Simulation summary

compound	space group	case	functional	remark	E_form [eV]
ordered Mg0.5Zn0.5O	P6_3mc	neutral Cu interstitial defect, 32-atom cell, from the pure elements	GGA-PBEsol	-	3.84
MgRuFeP2	I-4m2	neutral Fe-on-Mg antisite defect, 25-atom cell, from the pure elements	LAK	doubtful: it includes the strain energy of another functional's geometry	1.05